DFT results

Task: estimate the DFT (r2SCAN) result for MgIn2Ga9 (P4/mmm, no. 123).
Answer: bare plasma frequency ω_pl 8.31 eV, rms Fermi velocity ⟨v_F²⟩^(1/2) 11.4 ×10⁵ m/s, ρ_0λ product 8.54 ×10⁻¹⁶ Ω m², smallest principal plasma frequency 7.01 eV, ħω_p (max) 8.88 eV and product of resistivity and electron mean free path along the most favourable axis 7.61 ×10⁻¹⁶ Ω m²